First-principles data

According to transition-state theory on RPBE with PBEsol's prefactor, a single Rh adatom at an A-type step on Rh(111) with 50% Mg in the edge row, at every other site (remark: the same calculation in r2SCAN+rVV10 missed its lab check on barriers; the adatom is metastable, as it's lower once it enters or rearranges the surface; the added element's arrangement is assumed) has a rate per path of descending the step by a hop (25 °C) of 4.3e-05 s⁻¹, a rate per path of descending the step by a hop (100 °C) of 0.10 s⁻¹, a rate per path of descending the step by a hop (250 °C) of 710 s⁻¹ and a rate per path of descending the step by a hop (400 °C) of 97000 s⁻¹.
At the transition-state theory on RPBE with r2SCAN+rVV10's prefactor level, a single Ir adatom at an A-type step on Ir(111) with 50% Si in the edge row, at every other site (remark: the same calculation in r2SCAN+rVV10 missed its lab check on barriers; the added element's arrangement is assumed; the prefactor is assumed, and may be tenfold off) shows a rate per path of descending the step by a hop (25 °C) of 4.5e+08 s⁻¹, a rate per path of descending the step by a hop (100 °C) of 2.6e+09 s⁻¹, a rate per path of descending the step by a hop (250 °C) of 2e+10 s⁻¹ and a rate per path of descending the step by a hop (400 °C) of 6.2e+10 s⁻¹.